Computed values

We ran PBEsol on Sc$_{2}$ZnAl [P4/mmm, #123] and found that its cell volume per atom is 18.4 Å^3/atom.

We ran r²SCAN on VSn [Cmmm] and found that its theoretical bandgap energy is 0.00 eV.